DFT results

Q: What does r²SCAN give for Sr2Ni3IrGe4 (P-4m2, no. 115)?
A: The bulk modulus B is 95 GPa.